NbP (I41md), free-standing 0.66 nm thick (112) film, 6 atomic layers, unlike faces with the top one Nb-terminated, with 3.4 Cl atoms/nm² adsorbed in an ordered layer on the top face | r2SCAN meta-GGA (remark: magnetic here, unlike the bulk, perhaps spuriously) | relaxed d_1,2 (top layer = 1): 0.210 Å | relaxed d_2,3 (top layer = 1): 1.897 Å | relaxed d_3,4 (top layer = 1): 0.365 Å